Calculated properties

[DFT-r2SCAN] BiMgK in P4/nmm: mean electron mass = 0.10 electron masses
[rev-vdW-DF2] SbB2N3 in C2/m: mean electron mass = 0.59 electron masses
[PET-OMat-S (machine-learned potential)] Ti2AlGaO6 in R3, +3% biaxial strain in the (0001) plane: energy relative to the unstrained cell = 21.28 meV/atom, mean in-plane stress, positive in tension = 10.61 GPa
[GFN1-xTB (tight binding)] MoNbS2Se2 in P3m1, (0001) biaxial strain, ε = -2.4%: volume = 17.2 Å³ per atom